Computed values

formula & case & method & C_Q(⁶⁹Ga) [MHz] & spin-up minus spin-down electron count in the atom's Voronoi cell [electrons] \\
\hline
hexagonal GaN & point defect Ge_N, charge +1, spin 1, about C3v symmetry, nucleus: Ga with 4 N at 1.94 to 1.96 Å, 3.75 Å from the atom with the most spin, mean of 3 alike & PBEsol on HSE06 geometries & -3.81 & -0.001 \\